Simulation summary

Q: What does DFT-r2SCAN give for Al2NbTi3 in P-3m1, trigonal?
A: The maximum magnetic moment on an individual atom is 0.11 μ_B, the volume magnetization μ0M is 0.02 T, the absolute spin polarisation at the Fermi level is 13 % and the energetic preference for ferromagnetism over the lowest-lying alternative ordering is 1 meV per magnetic atom.

Q: What does r2SCANh give for BaLiSe4Ta in P2/m, monoclinic?
A: The magnetization M is 0.00 μB per atom.

Q: What does DFT-r2SCAN give for Sc3Ta5V16 in P-43m?
A: The maximum magnetic moment on an individual atom is 0.99 μ_B, the volume magnetization μ0M is 0.27 T, the absolute spin polarisation at the Fermi level is 34 % and the energetic preference for ferromagnetism over the lowest-lying alternative ordering is 50 meV per magnetic atom.

Task: estimate the DFT-PBE result for Cs2Se4Zn3 in Ibam, orthorhombic.
Answer: magnetization M 0.00 μB per atom

Task: estimate the DFT-r2SCAN result for CoKO2 in P4/nmm, tetragonal.
Answer: mass density 3.81 g/cm³, decomposition energy ΔEd (compound minus competing phases) 17 meV/atom and cohesive energy 4.28 eV per atom
As measured, it has a density of 3.65 g/cm³ (tetragonal, powder, directly measured, not X-ray density).

Task: estimate the DFT (LDA) result for AlCo2Si2 in P-3m1, trigonal.
Answer: mass density 5.69 g/cm³ and D(EF) 0.28 per eV per atom

Q: What does DFT-PBE give for BeSO4·H2O in Cc?
A: The mass density is 2.10 g/cm³, the decomposition energy ΔEd (compound minus competing phases) is 21 meV/atom and the cohesive energy is 4.54 eV per atom.

Task: estimate the DFT-PBE result for I2O6Ra in C2/c, monoclinic.
Answer: mean atomic volume 20.9 Å^3/atom

Task: estimate the DFT-r2SCAN result for Hf2Sn3Zr3 in P6_3/mcm, hexagonal.
Answer: heat of formation -0.57 eV per atom

Task: estimate the DFT-PBE result for BaLaO4Sc in Cmcm, orthorhombic.
Answer: mass density 5.76 g/cm³, decomposition energy ΔEd (compound minus competing phases) -1 meV/atom and cohesive energy 6.51 eV per atom

Task: estimate the DFT-HSE06 result for LaNaO4Ti in I4mm, tetragonal.
Answer: calculated Eg 3.89 eV

Q: What does DFT-HSE06 give for rock-salt CsH?
A: The calculated smallest direct gap is 3.26 eV.
As measured, CsH (Fm-3m) has a band gap of 4.4 eV (at zero pressure).

Task: estimate the DFT-r2SCAN result for LaMg2O5Tl in Cmcm, orthorhombic.
Answer: heat of formation -2.47 eV per atom

Q: What does r2SCAN+D4 give for HfNbO4 in P-1, triclinic?
A: The mean atomic volume is 12.0 Å^3/atom.

Task: estimate the DFT-r2SCAN result for antifluorite Rb2S in Fm-3m.
Answer: mass density 2.87 g/cm³ and cohesive energy 2.70 eV per atom
Experiment gives Rb2S (Fm-3m) a density of 2912 kg/m³ (298 K) and a cohesive energy of 189 kcal/mol (antifluorite).

Q: What does r2SCAN+U, with Eu²⁺ and U = 5 eV give for EuHfO3 in Imma, orthorhombic?
A: The lowest-lying empty 4f level position calculated with r2SCAN + Hubbard U is 12.9 eV and the r2SCAN+U energy of the highest occupied 4f state is 2.2 eV.